{"compound": "α-cristobalite SiO2(101) with 4.9 single silanols per nm²", "system": "loss peak (mostly the O-H stretch of OH bonded to Zr; the higher in wavenumber of 2 such) in the infrared difference spectrum (after less before, reacting groups only, field normal to the surface, 20 cm-1 line width) of the step Zr-O-H* + HfCl4 → Zr-O-HfCl3* + HCl (earlier: ZrCl4 binds at O-H and loses Cl as HCl, then H2O replaces the grafted group's Cl with OH, releasing HCl (three times)), 1.6 nm² cell", "method": "r2SCAN+rVV10", "remark": "not checked against measurements; the product may have lower forms", "infrared intensity lost (per cell, as that of one line of the same height) [km/mol]": 120}
{"compound": "Re(0001) clean surface", "system": "reaction WF6 → WF5* + F* (dissociative adsorption), A = 1.05 nm² per surface cell", "method": "r2SCAN+rVV10", "zero-point correction to the reaction energy (from the separated reactants to the product) [eV]": -0.02}
{"compound": "fluorinated α-phase Al2O3(0001) with 10.2 F per square nanometre", "system": "ligand transfer F* + Sn(acac)2 → acac* + SnF(acac), which hands acac to a top Al atom (originally bonded to 2 O and 2 F), surface area of 1.37 nm² per cell", "method": "r2SCAN+rVV10", "remark": "this method missed its lab check on barriers; a lower path may exist; the saddle covers only part of the step; the saddle may be that of another motion; the starting site has a lower form", "activation barrier (from the adsorbed state) [eV]": 0.16, "transition-state energy (relative to the separated reactants) [eV]": -0.39, "reverse barrier (from the adsorbed products) [eV]": 2.07}
{"compound": "monoclinic HfO2", "system": "substitutional Si impurity at the Hf site adjacent to a substitutional W impurity at the Hf site (SiHf–WHf), q = +2", "method": "r2SCAN", "Bader charge of Hf (one atom 4.5 Å from the defect's centre) [e]": 2.66, "Bader charge of Hf (one atom 4.6 Å from the defect's centre) [e]": 2.66}
{"compound": "ordered GeSe0.25S0.75", "space_group": "P-1", "system": "substitutional Mo impurity at the Ge site (MoGe), ordered alloy, Wyckoff position 2i, coordinated by 3 S at an average distance of 2.44 Å", "method": "HSE06", "remark": "a charge may not be stable", "lowest stable charge [e]": -2}
{"compound": "amorphous phase of In-Ga-Zn-O with 10:1:1 cation stoichiometry", "system": "O atom (of a hydroxyl; neighbours Zn at 2.05 Å (which has 5 O), In at 2.26 Å (6 O), In at 2.27 Å (6 O); H at 0.968 Å; 0.97 Å from the defect) at interstitial H (charge +1; as a hydroxyl; nearest metals Zn at 2.5 Å, In at 2.7 Å, In at 2.8 Å, In at 2.8 Å and In at 3.4 Å)", "method": "HSE06 ΔSCF on r2SCAN geometries", "remark": "a learned potential made the glass; without the cell's charged background, about 0.2 eV higher per unit of positive charge", "core-level O 1s binding-energy shift (relative to its element's mean in the defect-free film) [eV]": 1.79}
{"compound": "zinc-blende GaP", "space_group": "F-43m", "system": "Cd on Ga's site next to O on P's site, charge -1, spin 1/2, about C3v symmetry, nucleus: Ga with 4 P at 2.36 to 2.37 Å, 7.9 Å from the atom with the most spin, mean of 6 alike", "method": "PBEsol on HSE06 geometries", "remark": "this charge is never the stable one; probably depends on the cell's size; rough, as it's sensitive to the k-mesh; the isotropic part lacks core polarization", "isotropic ⁶⁹Ga hyperfine coupling a [MHz]": 49.9, "axial ⁶⁹Ga hyperfine coupling b (A∥ = a + 2b) [MHz]": 0.94}
{"compound": "clean Pd(111) surface", "system": "surface Pd atom (bonded to 2 H and 9 Pd; 0.1 Å above the adsorbate-free surface's top heavy atom) beside reacted H2 (split into 2 × H (on Pd)), adsorbate coverage of 0.95 per nm²", "method": "r2SCAN on r2SCAN+rVV10 geometries", "remark": "other products may be lower", "Bader charge of Pd (ground state) [e]": 0.05, "Bader charge of Pd (with the core hole, counting its charge) [e]": 0.24}
{"compound": "an uncharged 180° domain wall in an SnS-type monolayer of SnGeS2 (Ge and S above, Sn and S below)", "system": "started on a row with a lower metal, two walls per 6 cells", "method": "LDA", "remark": "not checked against measurements; the wall may be at a saddle, and functionals differ widely", "wall energy (negative if stripes are preferred) [meV/Å]": 40.18, "peak polar displacement between the walls as a share of the uniform layer's": 0.98}
{"compound": "scission of surface-bound (CH3)2NNH2 into surface-bound N(CH3)2 and NH2 on Mo(110) predosed with I to 5.3 atoms/nm²", "system": "in-plane cell area 1.12 nm²", "method": "r2SCAN+rVV10//rev-vdW-DF2", "remark": "the same calculation in rev-vdW-DF2 missed its lab check on clean surfaces' barriers; the barrier may be too high, as the path starts above the reactants' lowest state; the layer rearranges into a higher form than its reference, and a lower one may exist; any barrier to entering the layer is left out", "energy of the transition state relative to the gas-phase reactant [eV]": -0.25}
{"compound": "(111)-oriented CoSi2 with a bare surface ending in the atomic planes Si, Co, Si", "system": "C atom (bonded to O and Co; one of 7 alike) of intact adsorbed Co2(CO)8, adsorbate coverage of 0.91 per nm²", "method": "RPBE ΔSCF on r2SCAN+rVV10 geometries", "remark": "its lab check passed, but had no case like this; at best metastable, as a reacted form is lower", "core-level C 1s binding energy (from the Fermi level, calibrated to one measured line) [eV]": 286.48}
{"compound": "p(2×2)-reconstructed clean Si(100) with buckled dimers", "system": "one impact of a neutral 25 eV Ar atom, 30° off-normal incidence, trajectory 0.69 Å from an outermost Si and 1.27 Å from Si 1.4 Å beneath the top, 0 K substrate, depths referenced to the uppermost host atom, positive downward, negative above it", "method": "r2SCAN molecular dynamics", "remark": "one trajectory, not a mean", "kinetic energy of the projectile (at 51.6 fs) [eV]": 4.68, "kinetic energy of the projectile (at 80.2 fs) [eV]": 2.95, "kinetic energy of the projectile (at 143.5 fs) [eV]": 1.20, "kinetic energy of the projectile (at 212.5 fs) [eV]": 1.69, "kinetic energy of the projectile (at 260.5 fs) [eV]": 1.68}
{"compound": "polar orthorhombic Hf0.5Zr0.5O2 (space group Pca2₁)", "system": "(011) film with εxx = εyy = -2% in the film plane, one Hf16Zr16O64 SQS supercell, homogeneous reversal via space group Pbcm, O atoms traversing the cation planes", "method": "r2SCAN", "remark": "not checked against measurements", "switching barrier [meV per formula unit]": 151.9, "spontaneous polarization (half the charge switched along c) [μC/cm²]": 66.5}
{"compound": "TiRu", "space_group": "Pm-3m", "system": "dissolved Nb, rich limits from the elemental reference phases or the onset of spontaneous vacancy formation, neglecting secondary compound phases", "method": "RPBE on r2SCAN geometries", "remark": "the same calculation in r2SCAN missed its lab check", "equilibrium activation energy of diffusion by Ti vacancies, from its most stable site (Ru-rich) [eV]": 4.57, "equilibrium activation energy of diffusion by Ti vacancies, from its most stable site (Ti-rich) [eV]": 6.84}
{"compound": "amorphous Ga-Zn mixed oxide with a molar Ga-to-Zn ratio of 5:1", "system": "O atom (neighbours Ga at 1.83 Å (which has 4 O), Ga at 1.88 Å (4 O), Ga at 1.90 Å (4 O); 3.55 Å from the defect) at an O vacancy with one H 3.9 Å away (charge +1; as H on metal; the missing O was bonded to 3 Ga; the metals nearest to the vacant site are Ga at 1.8 Å, Ga at 2.1 Å, Ga at 2.4 Å, Ga at 2.9 Å and Ga at 3.2 Å)", "method": "r2SCAN", "remark": "such values missed their lab check; a learned potential made the glass", "quadrupole coupling C_Q of ¹⁷O [MHz]": 5.57, "field-gradient asymmetry η": 0.02}
{"compound": "α-AlF3(01-12), 5c site", "system": "ligand transfer F* + SOCl2 → Cl* + SOFCl, which hands Cl to a top Al atom (originally bonded to 5 F), surface area of 1.92 nm² per cell", "method": "transition-state theory on r2SCAN+rVV10", "remark": "this method missed its lab check on barriers; a higher saddle may lie on the way; a lower path may exist; the barrier may be largely the molecule's release from another site; the products lie above the transition state", "log10 of the rate of crossing the barrier in s⁻¹ (from the gas at 1 Torr, per free site, 350 °C)": -0.4, "log10 of the rate constant of crossing the barrier in s⁻¹ (from the adsorbed state, 150 °C)": -5.6, "log10 of the rate constant of crossing the barrier in s⁻¹ (from the adsorbed state, 250 °C)": -2.0, "log10 of the rate constant of crossing the barrier in s⁻¹ (from the adsorbed state, 350 °C)": 0.5}